Computed values

Ge2SnS2Se [Imm2] / LDA / ΔE_f: -0.33 eV atom⁻¹
Zn2NiH4 [Cmmm] / PBE (remark: doubtful: it includes the strain energy of another functional's geometry) / ΔE_f: 0.18 eV atom⁻¹
Y2Sc3N5 [C2/m] / r2SCAN (remark: doubtful: it includes the strain energy of another functional's geometry) / ΔE_f: -2.07 eV atom⁻¹
intermetallic Li2HgSn [F-43m] / PBE (remark: doubtful: it includes the strain energy of another functional's geometry) / ΔE_f: -0.32 eV atom⁻¹
lead zirconium titanium oxide Pb2ZrTiO6 [I4mm] / LDA / ΔE_f: -2.66 eV atom⁻¹
strontium manganese rhenium oxide Sr2MnReO6 [Fm-3m] / PBE (remark: doubtful: it includes the strain energy of another functional's geometry) / ΔE_f: -2.18 eV atom⁻¹
calcium lead tin oxide CaPbSn2O6 [P4/mmm] / r2SCAN / ΔE_f: -1.94 eV atom⁻¹
CdGeBr6 [R3] / r2SCAN+rVV10 (remark: doubtful: it includes the strain energy of another functional's geometry) / ΔE_f: -0.92 eV atom⁻¹
cadmium zinc sulfide CdZn5S6 [Amm2] / PBE+D3(BJ) / ΔE_f: -0.52 eV atom⁻¹
TiV [R-3m] / LDA (remark: doubtful: it includes the strain energy of another functional's geometry) / ΔE_f: 0.25 eV atom⁻¹
Zn7S6Se [Imm2] / LDA / ΔE_f: -0.92 eV atom⁻¹
TiNbSi4 [Amm2] / r2SCAN (remark: doubtful: it includes the strain energy of another functional's geometry) / ΔE_f: -0.47 eV atom⁻¹
L12 ScPd3 [Pm-3m] / RPBE / ΔE_f: -0.83 eV atom⁻¹
barium praseodymium nickel oxide BaPr3Ni2O8 [Amm2] / PBE+U / ΔE_f: -2.78 eV atom⁻¹
Ta2CS [R-3m] / PBE (remark: doubtful: it includes the strain energy of another functional's geometry) / ΔE_f: -0.67 eV atom⁻¹
rock-salt LiCl [Fm-3m] / vdW-DF / ΔE_f: -2.09 eV atom⁻¹; vs measured: formation enthalpy -408.8 kJ/mol (cubic, 298 K)
intermetallic AuAg2In3 [Amm2] / WC / ΔE_f: -0.02 eV atom⁻¹
RbCoNiF6 [Imma] / PBE+U / ΔE_f: -2.50 eV atom⁻¹
intermetallic Ni2IrCuAl2 [P-4m2] / MACE-MPA-0 (machine-learned potential) / ΔE_f: -0.13 eV atom⁻¹
intermetallic Sr3In [Fm-3m] / PBE / ΔE_f: -0.14 eV atom⁻¹
Al3B3N4P2 [Cm] / LDA / ΔE_f: -0.65 eV atom⁻¹
Sn4Ge4Se7Te [Pm] / r2SCAN (remark: doubtful: it includes the strain energy of another functional's geometry) / ΔE_f: -0.27 eV atom⁻¹
CdZn2P2 [P-42m] / PBEsol / ΔE_f: 0.09 eV atom⁻¹
intermetallic MnFe2 [C2/m] / PET-OMat-S (machine-learned potential) (remark: doubtful) / ΔE_f: 0.07 eV atom⁻¹